Calculated properties

Task: estimate the DD-PBE0 result for O-site F in amorphous Ga-Zn mixed oxide ([Ga]:[Zn] = 2:1) (in place of an O atom that was bonded to Ga at 1.81 and 1.88 Å and Zn at 1.99 Å, Fermi level at the bottom of the conduction band, with 1/2 F2 and 1/2 O2 as references) (remark: a learned potential made the glass; not checked against measurements; one site in one model; includes a lasting rearrangement of the glass).
Answer: formation energy (charge +1) 0.49 eV

Task: estimate the DFT (r2SCAN) result for a Zn atom (bonded to 4 O; 3.58 Å from the defect) at an O vacancy holding one H (charge -1; as H on metal; the missing O was bonded to 3 Ga; nearest metals Ga at 1.6 Å, Ga at 1.7 Å, Ga at 2.2 Å, Ga at 3.2 Å and Ga at 3.3 Å) in non-crystalline Ga-Zn oxide of metal composition Ga:Zn = 5:1 (remark: not checked against measurements; a learned potential made the glass; metals trap two of the electrons; without the cell's charged background, about 0.2 eV higher per unit of positive charge; with the core hole its sign may differ).
Answer: initial-state Zn 1s binding-energy shift (relative to its element's mean in the defect-free film) 0.44 eV and initial-state Zn 1s binding-energy shift (relative to the same atom without the defect) 0.04 eV

Q: What does DFT (PBEsol) give for Cu3Sn in Pmmn (D0a structure, axes b < c < a, in shear on (010) along [100], other stresses relaxed) (remark: not checked against measurements)?
A: The engineering shear strain at the peak stress is 17.5 %.

Q: What does ωB97M-V/C-PCM//B3LYP-D4 give for the aqueous cleavage of the Si-Si bond of SiH2(SiH3)-SiH3 (a cluster model of silicon) by OH⁻ (1 further explicit water, etchant at 1 mol/L, associative path) (remark: this method missed its lab check; the change with temperature is unreliable; the vibrations don't confirm a saddle; with so few waters the barrier may be far off)?
A: The log10 of the Eyring rate per bond in s⁻¹ (80 °C, 1 mol/L of etchant) is 7.3.

Task: estimate the DFT (r2SCAN) result for AlN (P63mc) with Sn on 1.39% of the Al sites (6.7×10²⁰ cm⁻³) (periodic array of neutral dopants, at the undoped r2SCAN lattice, no spin-orbit coupling) (remark: not checked against measurements; one dopant per cell can't show mixed charge states).
Answer: number of free carriers per dopant in the host's bands 0.00

Q: What does DFT (r2SCAN) give for an O atom (bonded to 3 Ga; 3.32 Å from the defect) at interstitial H (charge -1; as a hydroxyl; nearest metals Ga at 2.4 Å, Ga at 2.5 Å, Ga at 2.5 Å, Ga at 2.7 Å and Ga at 2.8 Å) in non-crystalline In-Ga oxide of metal composition In:Ga = 1:5 (remark: such values missed their lab check; a learned potential made the glass; metals trap two of the electrons, and in HSE06 such forms are almost never as stable as charge +1)?
A: The quadrupole coupling C_Q of ¹⁷O is 4.88 MHz and the field-gradient asymmetry η is 0.35.

Task: estimate the DFT (r2SCAN) result for an O atom (bonded to 2 In and 2 Zn; 3.85 Å from the defect) at interstitial H (charge +1; as a hydroxyl; nearest metals Zn at 2.4 Å, In at 2.6 Å, In at 2.7 Å, In at 2.7 Å and Zn at 3.0 Å) in non-crystalline In-Zn oxide of metal composition In:Zn = 2:1 (remark: not checked against measurements; a learned potential made the glass; includes a lasting rearrangement of the glass; without the cell's charged background, about 0.2 eV higher per unit of positive charge; with the core hole its sign may differ).
Answer: initial-state O 1s binding-energy shift (relative to its element's mean in the defect-free film) -0.26 eV and initial-state O 1s binding-energy shift (relative to the same atom without the defect) 0.02 eV

Q: What does hybrid DFT (HSE06) give for the tin–oxygen complex (Sn_Ga–O_As) in GaAs (charge +1, spin 1/2, about C3v symmetry, nucleus: As with 4 Ga at 2.44 to 2.46 Å, 4.81 Å from the atom with the most spin, mean of 3 alike) (remark: this charge is never the stable one; rough, as it's sensitive to the k-mesh)?
A: The quadrupole coupling eQVzz/h of ⁷⁵As is -7.22 MHz and the field-gradient asymmetry η is 0.77.

Q: What does RPBE on r²SCAN geometries give for beryllium diffusing by the vacancy mechanism in RuAl in No. 221 (substitutional on the Al site, paired with V_Al) (remark: not checked against measurements; an upper bound; activation energies built on it missed their lab check)?
A: The migration barrier (in all three dimensions) is 2.82 eV and the top of the highest hop in which the guest moves (above the lowest guest-vacancy pair) is 2.34 eV.

Q: What does RPBE on r²SCAN geometries give for lithium on a lattice site (Li_Ti) in Ti in No. 194 (remark: not checked against measurements)?
A: The solution energy (against bulk Li) is 0.85 eV.

Task: estimate the G0W0@ωB97X-D3(BJ)//ωB97X-D3(BJ) result for gaseous Si(tBu)Cl2 (name: (tert-butyl)dichlorosilicon) (remark: not checked against measurements).
Answer: binding energy of occupied level 1 (counted from the highest, with levels of like energy grouped) 8.5 eV, binding energy of occupied level 2 (counted from the highest, with levels of like energy grouped) 10.7 eV, binding energy of occupied level 3 (counted from the highest, with levels of like energy grouped) 11.1 eV, binding energy of occupied level 4 (counted from the highest, with levels of like energy grouped) 11.7 eV, binding energy of occupied level 5 (counted from the highest, with levels of like energy grouped) 12.1 eV and binding energy of occupied level 6 (counted from the highest, with levels of like energy grouped) 12.3 eV

Task: estimate the r²SCAN ΔSCF on r²SCAN+rVV10 geometries result for an N atom (bonded to 2 C and Hf) of intact adsorbed HfCp(NMe2)3 on clean monoclinic HfO2(001) slab (coverage = 0.95/nm2) (remark: its lab check passed, but had no case like this; the surface is metastable, as it has a lower form; partly dissociated, with a bond stretched by over 18%; a bond of the surface opens).
Answer: core-level N 1s binding energy (from the vacuum level of the adsorbate-free surface, calibrated to one measured line) 402.59 eV

Task: estimate the r²SCAN+rVV10//rev-vdW-DF2 result for CH3CH(CH3)OH* → CH3CH(CH2)OH* + H* on Ru(0001) precovered with 1.3 dmpd nm⁻² (1.59 nm² cell, dmpd: 2,4-dimethylpentadienyl) (remark: the same calculation in rev-vdW-DF2 missed its lab check on clean surfaces' barriers; the clean surface's cell may differ in width).
Answer: energy of the transition state less that on the clean surface, both relative to the gas 0.23 eV

Task: estimate the PBEsol ΔSCF on r²SCAN geometries result for the sulfur–calcium complex (S_N–Ca_Al) in AlN (charge 0, atom: Ca with 4 N at 2.17 to 2.52 Å and 1 S at 2.47 Å, part of the defect) (remark: such values missed their lab check, which had only other elements).
Answer: core-level Ca 2p binding-energy shift (relative to Ca on Al's site at charge -1) 0.24 eV

Q: What does HISS give for a vanadium-on-lanthanum substitution in hexagonal La2O3 (net magnetization 3 μB (q = -1), 4 μB (q = -2), metastable geometry for q = -2)?
A: The mass-weighted displacement ΔQ between the charge states (-1/-2) is 3.12 amu^½ Å and the largest displacement of an atom between the charge states (-1/-2) is 0.12 Å.

Task: estimate the transition-state theory with Eckart tunneling on ωB97M-V//ωB97X-D3(BJ) result for the protonolysis reaction SiHClI2(g) + HI(g) → SiHI3(g) + HCl(g) (remark: this method missed its lab check on rates).
Answer: log10 of the rate constant in cm³ molecule⁻¹ s⁻¹ (100 °C, high-pressure limit) -37.5, log10 of the rate constant in cm³ molecule⁻¹ s⁻¹ (200 °C, high-pressure limit) -32.4, log10 of the rate constant in cm³ molecule⁻¹ s⁻¹ (300 °C, high-pressure limit) -29.0 and log10 of the rate constant in cm³ molecule⁻¹ s⁻¹ (400 °C, high-pressure limit) -26.6

Q: What does rev-vdW-DF2 give for 6-layer WSe2 stacked AbA BcB CaC BcB CaC BcB from bottom to top (registry given bottom first, anions in caps) (remark: not checked against measurements)?
A: The calculated band gap is 1.03 eV.

Q: What does r²SCAN+rVV10 give for ZrO2 (polar orthorhombic Pca2₁) doped with Ca on 6.25% of the cation sublattice and charge-balanced by vacancies on 3.12% of O sites ((001) film, equibiaxial strain +2%, one SQS realization (Zr30Ca2O62), lowest unconstrained path found for polarization switching in 32 f.u.) (remark: the polar phase is strongly distorted)?
A: The volume per cation site (at the transition state) is 35.06 Å³ and the calculated band gap (at the transition state) is 4.02 eV.

Q: What does r²SCAN + transition-state theory give for two H at a single O vacancy site in amorphous Ga Zn oxide with Ga and Zn in the atomic ratio 1:5 (site average) (remark: a learned potential made the glass; not checked against measurements)?
A: The log10 of the lowest-barrier hop's rate per second (charge 0, H moves among the metals, at 100 °C) is 3.3, the log10 of the lowest-barrier hop's rate per second (charge 0, H moves among the metals, at 250 °C) is 6.2 and the log10 of the lowest-barrier hop's rate per second (charge 0, H moves among the metals, at 400 °C) is 7.8.

Q: What does PBE0-D3(BJ)//ωB97X-D3(BJ) give for gaseous SnMe3(NiPr2) (name: (diisopropylamido)trimethyltin) (remark: not checked against measurements)?
A: The vertical ionization energy is 6.99 eV and the adiabatic ionization energy is 6.57 eV.

Q: What does DD-r²SCAN give for technetium on a lattice site (Tc_Si) in Si (net magnetization 1 μB (q = 0), 0 μB (q = -1)) (remark: from an extrapolated curve; such barriers missed their lab check, and real ones can be far lower)?
A: The classical capture barrier from the configuration-coordinate curves (hole capture at charge -1) is 0.65 eV.

Q: What does DFT (r2SCAN) give for an O atom (bonded to 1 In and 2 Ga; 2.32 Å from the defect) at an O vacancy holding one H (charge -1; as H on metal; the missing O was bonded to 1 In, 2 Ga and 1 Zn; nearest metals Zn at 1.6 Å, Ga at 2.0 Å, Ga at 2.1 Å, In at 2.5 Å and Ga at 2.9 Å) in non-crystalline In–Ga–Zn oxide with [In]:[Ga]:[Zn] = 2:3:1 (remark: not checked against measurements; a learned potential made the glass; it may ionize in a larger cell; metals trap two of the electrons, and in HSE06 such forms are almost never as stable as charge +1; without the cell's charged background, about 0.2 eV higher per unit of positive charge; with the core hole its sign may differ)?
A: The initial-state O 1s binding-energy shift (relative to its element's mean in the defect-free film) is 0.08 eV and the initial-state O 1s binding-energy shift (relative to the same atom without the defect) is 0.54 eV.

Task: estimate the r²SCAN+rVV10 result for the reaction Ge-Se + HBr → Ge-Br + H-Se of one molecule with one Ge-Se bond in amorphous GeSe2 (at one 2.39 Å bond picked for a low transition state, with the attacked Ge bonded to 4 Se, and the leaving Se to 2 Ge at an angle of 103° to the bond) (remark: this method missed its lab check on reaction energies; a learned potential made the glass; counted from a lower form of the glass).
Answer: reaction energy (from the free gas and the empty glass, negative if favourable) -0.05 eV

Q: What does r²SCAN+rVV10//rev-vdW-DF2 give for Si2Cl6(ad) → 2 SiCl3(ad) on Si-terminated NbSi2(10-12), precovered with 3.9 Si per nm² (cell cross-section 1.53 nm^2) (remark: the same calculation in rev-vdW-DF2 missed its lab check on clean surfaces' barriers; the surface itself rearranges; the search may have missed a lower arrangement of the layer; DFT didn't follow the whole path)?
A: The reverse activation barrier from the separately adsorbed products is 2.13 eV.

Q: What does r²SCAN-D4//ωB97X-D3(BJ) give for the product complex of the gas-phase ligand exchange BBr2CH3 + Al(CH3)3 → BBr(CH3)2 + Al(CH3)2Br (singlet) (remark: not checked against measurements)?
A: The enthalpy at 298 K relative to the separated reactants is -164.8 kJ/mol.

Q: What does a mean-field microkinetic model on r²SCAN+rVV10//rev-vdW-DF2 (worse than guessing on published processes) give for thermal ALD of Cu on Cu(111) from Cu(hfac)2, then NH3, then H2 (doses: 10 Pa for 2 s then 100 Pa for 10 s then 100 Pa for 10 s, with 5 s purges, hfac: hexafluoroacetylacetonate) (remark: this model missed its lab check; the precursor already loosens a ligand as it lands; the model has no sink for the precursor's carbon, so any that stays limits growth; self-limited growth, with solid C favoured)?
A: The net Cu growth per cycle (100 °C) is 0.16 atoms/nm² and the net Cu growth per cycle (300 °C) is 1.1 atoms/nm².

Task: estimate the rev-vdW-DF2 result for an ordered monolayer of the thiol C11H24S (R-SH → RS* + H*, R = undecyl, H* on a surface anion) on bare rutile TiO2(110) (2.61 molecules per nm², 1 per cell) (remark: sensitive to the slab's thickness).
Answer: number of gauche bonds in the tails 0 per cell, mean number of bonds to the surface 1 per molecule and bond length from the molecule's S to the surface's Ti 2.41 Å

Q: What does HSE06 on r²SCAN geometries give for a Ga atom (with a share of the trapped electrons; neighbours O at 1.91, 1.92 and 1.96 Å; nearest metal Zn at 2.49 Å; 1.54 Å from the defect) at an O vacancy with one H 2.9 Å away (charge -1; as H on metal; the missing O was bonded to 1 Ga and 2 Zn; the metals nearest to the vacant site are Ga at 1.5 Å, Zn at 1.7 Å, Zn at 1.8 Å, Zn at 2.7 Å and Ga at 3.3 Å) in amorphous In-Ga-Zn oxide (In:Ga:Zn = 1:3:6) (remark: such values missed their lab check; a learned potential made the glass; metals trap two of the electrons, and in HSE06 such forms are almost never as stable as charge +1)?
A: The quadrupole coupling C_Q of ⁷¹Ga is -23.9 MHz and the field-gradient asymmetry η is 0.36.

Task: estimate the r²SCAN+rVV10 result for the reaction O-BCl2* + H2O2 → O-BCl(OOH)* + HCl (co-reactant's ligand exchange; following O-H* + BCl3 → O-BCl2* + HCl; the grafted B is bonded to one O of the surface) on α-cristobalite SiO2(101) slab with 4.9 single Si–OH groups per square nanometer of surface (slab area 1.63 nm² per cell) (remark: this method missed its lab check on barriers).
Answer: activation barrier (from the adsorbed state) 0.31 eV, transition-state energy (relative to the separated reactants) -0.58 eV, reverse barrier (from the adsorbed products) 0.40 eV and overall barrier (largest rise from any state to a later one, desorption included) 0.52 eV

Task: estimate the RPBE result for N diffusion along the coincidence interface between Mo (110) and the (0001) face of β-Si3N4 (15:2 heterointerface supercell, azimuthal angle 19.5°, misfit strain of 3.6% and 1.5% accommodated in Si3N4) (remark: the same calculation in r2SCAN missed its lab check; an idealized interface).
Answer: energy of the substitutional N above the most stable state of N there 0.99 eV and energy of the interstitial N above the most stable state of N there 0.00 eV

Q: What does PBEsol on HSE06 geometries give for the hafnium–gallium complex (Hf_Al–Ga_Al) in theta-Al2O3 (charge 0, spin 1/2, on the Al site with 4 O at a mean 1.77 Å and the Al site with 6 O at a mean 1.93 Å, about C1 symmetry, nucleus: Al with 6 O at 1.79 to 2.01 Å, 3.06 Å from the atom with the most spin) (remark: this charge is never the stable one)?
A: The quadrupole coupling eQVzz/h of ²⁷Al is -6.52 MHz and the net spin on the atom (in its Voronoi cell) is 0.013 electrons.

Task: estimate the optB88-vdW//rev-vdW-DF2 result for the reaction CHCCCHCHO* + O* → CHCCCHCO* + OH* on Ir(100) (remark: the same calculation in rev-vdW-DF2 missed its lab check).
Answer: activation barrier from the separately adsorbed reactants 1.18 eV